DFT results

Zn2Sn3O8 in P63mc was studied in the study of doping limits (r2SCAN, against HSE06's band edges), where its EC − EF at the n-type doping limit equals -0.76 eV and its Fermi-level limit for hole doping, measured upward from the top of the valence band equals 2.08 eV.
Within r²SCAN, ruthenium dissolved at low concentration in AlB2-type B₂Ti is found to have an enthalpy of solution of Ru of 0.67 eV, an E_sol(Ru) at the solubility limit of 1.61 eV and a volume change per Ru solute atom of -0.2 Å³.
Within r²SCAN, InTi in No. 123 is found to have a G-modulus of 57 GPa and an E of 143 GPa.
Within r²SCAN, tantalum dissolved at low concentration in Hf₃NSc in No. 31 is found to have an enthalpy of solution of Ta of 0.18 eV, an E_sol(Ta) at the solubility limit of 0.18 eV and a volume change per Ta solute atom of -5.4 Å³.
AgO₄ScSr₂ in No. 123 was studied in HSE06, where its calculated smallest direct gap equals 3.23 eV.
Within r²SCAN, Ag₃Dy₃Sb₄ in No. 220 (remark: 4f levels left out) is found to have a calculated band gap of 0.72 eV.
Within r²SCAN, AgV3O8 in P21/m is found to have a mean atomic volume of 12.4 Å3/atom.
Within r2SCANh, Al₂₄Ga₇InN₃₂ in No. 8 is found to have a calculated Eg^SOC of 4.71 eV, a density of 4.12 g/cc and an E_compound − E_competing phases of 14 meV/atom.